crystal	system	theory	remark	kB T² d ln k/dT for the reaction from the adsorbed state at 250 °C [eV]	lg(k/s⁻¹) for the reaction starting from the adsorbed state, 250 °C	log10(k_rev/s⁻¹) at 250 °C	log10 γ (γ = reaction probability per collision) at 250 °C
amorphous HfO2 at 6.7 OH per nm² with surface O-WF5* formed via O-H* + WF6 → O-WF5* + HF	reaction WF5* + H2 → WHF4* + HF, at a gas pressure of 10 Pa, in a 1.19 nm² simulation cell	transition-state theory on HSE06-D3(BJ)//r2SCAN+rVV10	not checked against measurements; one patch of a glass that a learned potential made; the precursor's own reaction is doubtful	1.67	-5.6	1.4	-18.6